Computed values

Formula; Case; Functional; Remark; E(+1/0) − E_V, with E_V of SnO [eV]
V_O near the amorphous-Al₂O₃/SnO(001) interface; 2.7 Å into the SnO from interface 1; HISS; "one site in one model; one charge is only metastable; includes a wider rearrangement of the stack; the same calculation in HSE06 missed its lab check"; 1.30